Task: estimate the RPBE//r2SCAN+rVV10 result for the reaction PH3(g) + Cl* → PH2* + HCl(g) (exchange with a surface group; the two bonds swap partners) at a surface Si atom on Si(110):Cl (in-plane supercell area 1.25 nm²) (remark: not checked against measurements; includes the strain of a crowded layer).
Answer: adsorption energy before reaction, E(adsorbed) − E(separated) 0.08 eV, reaction energy after desorption of the gaseous product, relative to the separated reactants 0.67 eV, reaction energy from separated reactants to adsorbed products, before desorption 0.69 eV and desorption energy of the gaseous product -0.02 eV

Q: What does CCSD(T)//ωB97X-D3(BJ) give for the gas-phase dissociative ionization e⁻ + SiF3(OSiH3) → SiF2(OSiH3) + F⁺ + 2 e⁻ (remark: not checked against measurements)?
A: The thermodynamic threshold energy at 0 K is 24.44 eV.

Task: estimate the r2SCAN meta-GGA result for a C₃-back-bonded Si dangling bond near the polar-face interfaces of nitrided SiO₂ with 4H-SiC (0.7 Å into the 4H-SiC from interface 1, the Si face, (0001), of 4H-SiC against nitrided SiO2, total charge 0, reaction: Si• + H2O → Si-OH + H) (remark: one path at one site in one model; the bonds that change differ from those named; only H's modes are counted; not checked against measurements).
Answer: change in forward barrier height due to zero-point energy, for hydrogen -0.228 eV, ZPE correction to the forward barrier (D) -0.161 eV, change in reverse barrier height due to zero-point energy, H case 0.023 eV, ΔE_ZPE,rev (D) 0.016 eV, zero-point vibrational energy (ZPVE) correction to the energy of reaction, with H -0.251 eV and ZPE(final state) − ZPE(initial state), D isotope -0.177 eV

Task: estimate the GGA-PBEsol result for (0001) cleavage with H occupying interstitial sites on the fracture plane in hexagonal Co (P6₃/mmc) (4.78 H atoms/nm² (1 per 4 primitive surface cells), charge-neutral supercell, cleaved between atomic layers 1.98 Å apart).
Answer: rigid decohesion energy at an opening of 0.25 Å 0.407 J m-2, rigid decohesion energy at an opening of 0.45 Å 1.046 J m-2, rigid decohesion energy at an opening of 0.52 Å 1.288 J m-2, rigid decohesion energy at an opening of 0.65 Å 1.735 J m-2, rigid decohesion energy at an opening of 0.9 Å 2.521 J m-2 and rigid decohesion energy at an opening of 1.4 Å 3.627 J m-2

Task: estimate the r2SCAN ΔSCF on r2SCAN+rVV10 geometries result for a Si atom (in Cl2Si; bonded to 2 Cl, and to O and Si of the surface) of reacted SiCl2 (inserted into a surface Si-O bond) on OH-terminated amorphous SiO₂ (4.1 OH nm⁻²) (adsorbate coverage of 0.69 per nm²) (remark: not checked against measurements; one small patch, and a learned potential made the glass; the surface is metastable, as it has a lower form; other products may be lower).
Answer: XPS chemical shift of Si 2p3/2 vs. Si bonded to 2 Cl in SiCl₂(g) -0.77 eV, initial-state part of BE(Si 2p3/2) − BE(2p3/2 of Si bonded to 2 Cl in SiCl₂ gas) 0.62 eV and Si 2p3/2 core-level shift minus its initial-state part, relative to Si bonded to 2 Cl in gas-phase SiCl₂ -1.39 eV

Task: estimate the DD-RSH-CAM result for interstitial W in ferroelectric LiNbO3 (R3c) (remark: a lower state may be missing; an unsure finite-size correction; the guest may have taken a host atom's site; this method missed its lab check on levels).
Answer: zero-phonon line for hole capture in charge state +5 3.89 eV, relaxation energy E_rel (hole capture, initial charge +5) 1.48 eV, ⟨ħω⟩ (h⁺ capture, initial q = +5) 80 meV, lower-bound Huang-Rhys factor for capture of a hole by the defect with charge +5 18.5, ΔEb (classical, nonradiative hole capture, q = +5) 0.98 eV and luminescence peak if a centre of charge +5 captures a hole radiatively 2.41 eV

Q: What does DD-PBE0 on HSE06 geometries give for C on Si's site next to O on N's site in β-Si3N4 (P63/m) (charge 0, spin 1/2, on the N site with 3 Si at a mean 1.73 Å, about Cs symmetry, nucleus: Si with 4 N at 1.73 to 1.78 Å, 2.9 Å from the atom with the most spin, mean of 2 alike) (remark: the isotropic part lacks core polarization)?
A: The ²⁹Si isotropic hf coupling (Axx + Ayy + Azz)/3 is -43.1 MHz and the axial component b of the ²⁹Si hyperfine tensor (A∥ = a + 2b) is -3.10 MHz.

Q: What does r2SCAN meta-GGA give for InAs:Sc (F-43m, [Sc] = 1.1×10²¹ cm⁻³, 6.25% of the In sublattice) (non-SOC calculation, ordered array of charge-neutral dopants, undoped r2SCAN+rVV10 cell parameters) (remark: not checked against measurements)?
A: The ratio of doped to pristine conduction band velocity where EF would lie with one electron per dopant, corrected for the array's zone folding is 0.90, the unfolded conduction-band spectral weight at the Fermi level expected for one electron per dopant is 66 %, the fraction of conduction-band weight on scandium at the level one electron per dopant would fill to is 15 % and the percentage contribution of the replaced atom to the undoped conduction band, at the level it would fill to if each dopant gave one electron is 3.4 %.

Q: What does DD-PBE0 on HSE06 geometries give for a complex of an Al substitutional on Ga and a Ga monovacancy in β-Ga₂O₃ (C2/m) (charge -1, spin 1, on the Ga site with 4 O at a mean 1.84 Å and the Ga site with 4 O at a mean 1.84 Å, about C2h symmetry, nucleus: Al with 6 O at 1.91 to 1.98 Å, part of the defect, 3.73 Å from the atom with the most spin)?
A: The ²⁷Al CQ is 5.97 MHz and the net unpaired spin inside the atomic Voronoi polyhedron is 0.000 electrons.

Q: What does CCSD(T)//PBE0-D3(BJ) give for the gas-phase reaction Zr(MeCp)2Me(OMe) → Zr(MeCp)2HMe + HCHO (remark: not checked against measurements; the saddle lies below the separated products)?
A: The Δ‡H at 298 K (one step) is 229.6 kJ mol⁻¹.

Task: estimate the r2SCAN+rVV10 result for the band of the Ru-Mo stretch of Mo bonded to five F and three Ru (mixed with the skeletal bend at Mo bonded to five F and three Ru; motion of the slab's own bonds; one mode per cell) at the reacting site after the step MoF6 → MoF5* + F* on adsorbate-free Ru(0001) (1.0 nm² per periodic cell) (remark: such values missed their lab check in r2SCAN+rVV10; the product may have lower forms).
Answer: harmonic frequency 336 cm-1

Task: estimate the r2SCAN on HSE06 geometries result for an In monovacancy in cubic In₂O₃ (charge +1, spin 1, on the In site with 6 O at a mean 2.19 Å, about C1 symmetry, nucleus: In with 5 O at 2.10 to 2.19 Å, 4.58 Å from the atom with the most spin, mean of 2 alike) (remark: a lower, rearranged state exists; the state is in doubt; the isotropic part lacks core polarization).
Answer: ¹¹⁵In isotropic hyperfine constant -16.2 MHz and ¹¹⁵In anisotropic HF coupling A_aniso (A∥ = A_iso + 2A_aniso) 0.25 MHz

Task: estimate the r2SCAN on r2SCAN+rVV10 geometries result for a free-standing (001) film of 6 cation layers cut from brookite (Pbca) TiO2 (indexed on a 9.2 × 5.4 × 5.1 Å cell, with 7 H2O taken up on each face per 50 Å² cell) (remark: the same calculation in r2SCAN+rVV10 missed its lab check).
Answer: surface energy per unit area (mean of both faces, relative to the crystal and free H2O at 0 K) -0.9 J m-2 and adsorption energy per H₂O relative to the bare film (negative if favorable) -0.904 eV

Task: estimate the r2SCAN with HSE06 band edges result for Ru at an interstitial site in cubic GaAs (atoms exchanged with reservoirs of the pure elements) (remark: a lower state may be missing; not checked against measurements).
Answer: E_form (EF at midgap) 2.91 eV and equilibrium charge state for a mid-gap Fermi level 0.00 e

Task: estimate the LC-ωPBE-D3(BJ)/SMD//B3LYP-D4 result for the aqueous cleavage of the Si-H bond of Si(GeH3)(SiH3)2-H (a cluster model of SiGe) by OH⁻ (3 further explicit waters, etchant at 1 mol/L, associative path) (remark: this method missed its lab check; the change with temperature is unreliable).
Answer: log₁₀(k_TST/s⁻¹) per bond (80 °C, [etchant] = 1 M) -1.7

Task: estimate the r2SCAN meta-GGA result for La-doped tetragonal ZrO₂ (P42/nmc, 6.25% cation substitution, 1.56% of O sites vacant for charge compensation) with dopants sequentially filling adjacent cation planes perpendicular to the b axis of the polar phase (supercell of Zr₃₀La₂O₆₃, σij = 0 for all components) (remark: not checked against measurements; the tetragonal cell is distorted, and is tetragonal only on average).
Answer: mean optical dielectric constant 5.02